Rh (space group Fm-3m), (001) surface, 11.5 Å film | DFT-PBE | density of states within about 0.2 eV of the Fermi level: 1.523 states/eV per atom
tetragonal Ti2HfCN2 (space group I4/mmm, no. 139), (110) face, 6.6 Å slab | DFT (r2SCAN) | density of states within about 0.2 eV of the Fermi level: 0.269 states/eV per atom